Simulation summary

formula; case; method; remark; energy of mixing from Ge2SeTe and Ge2STe as such sheets [meV/atom]
Ge8 S1 Se3 Te4; 2D sheet; PET-MAD-S 1.6 (machine-learned potential); doubtful: it relaxed to a cell whose proportions differ from the given one's by over 8%; -0.147